First-principles data

Formula; System; Method; Remark; Core-level Ru 3d5/2 binding energy (from the Fermi level, calibrated to one measured line) [eV]; Core-level Ru 3d5/2 binding-energy shift (relative to the substrate's own line) [eV]
bare Ru(0001); "surface Ru atom (bonded to 9 Ru, and to O and C of the adsorbate; level with the adsorbate-free surface's top heavy atom; one of 3 alike) beside intact adsorbed Cr(CO)6, coverage 0.99 per nm²"; PBEsol ΔSCF on r2SCAN+rVV10 geometries; "its lab check passed, but had no case like this; at best metastable, as a reacted form is lower"; 279.96; -0.04